Calculated properties

formula	symmetry	system	method	computed band gap [eV]
Ga$_{3}$AlN$_{2}$P$_{2}$	P3m1, trigonal	(11$\bar{2}$0) in-plane biaxial strain of -2%	GGA-PBEsol	0.00
CoPt$_{3}$Si$_{4}$	Pm, monoclinic	-	AM05	0.00